hexagonal LaAu4Sn (P6/mmm) was studied in PET-OMat-S (machine-learned potential), where its mean atomic volume equals 22.7 Å³/atom. tetragonal MnGaGe (P4/nmm) was studied in r2SCAN meta-GGA, where its lowest q = 0 optical phonon frequency ν_opt (minus sign if imaginary) equals 92.43 1/cm.